Simulation summary

compound	system	functional	remark	result
a free-standing (100) film of 6 cation layers cut from polar orthorhombic (Pca21) Hf0.5Zr0.5O2	polar axis c, Hf and Zr in alternate planes, at +3% biaxial strain, bare	LDA on r²SCAN+rVV10 geometries	not checked against measurements; it may have no barrier to the lower form; only metastable	E_surf (mean of both faces, relative to the equally strained crystal) 1.9 J/m2; energy relative to the unstrained bulk monoclinic (P21/c) phase 708.2 meV per cation; vacuum level of the positively polarized surface relative to the negatively polarized surface 0.44 eV
a free-standing (010) film of 6 cation layers cut from antipolar orthorhombic (Pbca) HfO2	indexed on a 10.0 × 5.2 × 5.0 Å cell, at -3% biaxial strain, bare	LDA on r²SCAN+rVV10 geometries	not checked against measurements	E_surf (mean of both faces, relative to the equally strained crystal) 2.2 J/m2; energy relative to the unstrained bulk monoclinic (P21/c) phase 617.4 meV per cation; ΔE_bulk of the parent crystal at the same strain vs. the strain-free m-phase (P21/c) 66.5 meV per cation; size of the vacuum-level shift from one face to the other 0.00 eV
antipolar o-ZrO2 (100) film (Pbca, freestanding, 6 cation layers thick)	orientation given for a 10.1 × 5.3 × 5.1 Å bulk cell, each surface carrying 1 adsorbed H2O per 27 Å²	HSE06 on r²SCAN+rVV10 geometries	the same calculation in r2SCAN+rVV10 missed its lab check	E_surf (mean of both faces, relative to the crystal and free H2O at 0 K) 0.8 J/m2; binding energy per adsorbed H2O relative to the pristine film (negative for favorable binding) -1.659 eV